Simulation summary

Within r2SCAN, the (11-20) facet of YMnC2 (P63/mmc) (6.7 Å slab) is found to have a magnetic moment of 0.6 μB/atom.
Mn6In3GaAl2 (Cm) was studied in PBEsol, where its magnetic moment equals 1.3 μB/atom.